- Te$_2$Ti$_6$Zn (P$\bar{6}$2m), (10$\bar{1}$0) surface, 18.3 Å film: optB86b-vdW density of states N(E) averaged over approximately E$_F$ ± 0.2 eV 1.104 states/eV per atom
- InGa2AlP2N2 (P2): PBEsol cell volume per atom 16.3 Å^3/atom
- CrMoN$_4$Ti$_2$ (P3m1), (11$\bar{2}$0) surface, 4.2 Å film: PBEsol+DMFT calculated bandgap energy 0.00 eV
- Hg3Zn2SeTe4 (Imm2), (010) surface, 6.6 Å film: LDA conduction band minimum below the vacuum level 4.27 eV